r2SCAN gives ZrTiPd2Si4 [Pm] (-1% biaxial strain in the (100) plane) a theoretical bandgap energy of 0.0 eV.
WC predicts that CoNi3Si8 [Pmmm] (+3.6% uniaxial strain along [001]) has a theoretical bandgap energy of 0.0 eV.